Calculated properties

Task: estimate the r2SCAN+SOC result for Ag2HgSbTe4 (space group I-42m).
Answer: density of states within about 0.2 eV of the Fermi level 0.437 states/eV per atom

Q: What does r²SCAN give for Au2Cu2Sn (space group I4mm)?
A: The lowest optical phonon at the zone centre (negative if imaginary) is 47.20 cm⁻¹.